polar o-phase (Pca21) ZrO2 (011) film with 8 layers of metal ions and vacuum on both sides, polar axis c, with 3 HCl taken up on each face per 38 Å² cell
functional: r2SCAN+rVV10
remark: not checked against measurements; it may have no barrier to the lower form; only metastable
mean bond length of chlorine with 2 cation neighbours on the positively polarised face: 2.61 Å
average q_Bader of Cl bound to 2 cations (P+ face): -0.70 e